First-principles data

otherwise H-covered Si(110), band of the Ge-H stretch of GeH bonded to Ge and two Si (one mode per cell) at the reacting site after the step BH3(g) → BH2* + H* (at two bonded surface atoms (bare Ge and bare Ge)), 1.3 nm² cell | r2SCAN+rVV10 (remark: not checked against measurements; the product may have lower forms) | infrared intensity (per cell, field normal to the surface): 10 km/mol
α-cristobalite SiO2(101) with 4.9 single silanols per nm², band of the Si-O stretch of OH bonded to Mo and Si (mixed with the bend of OH bonded to Si; motion of the slab's own bonds; 2 modes per cell) at the reacting site after the step Mo(CO)6 → Mo(CO)5* + CO, 1.6 nm² cell | rev-vdW-DF2 (remark: not checked against measurements; the product may have lower forms) | infrared intensity (per cell, field normal to the surface): 130 km/mol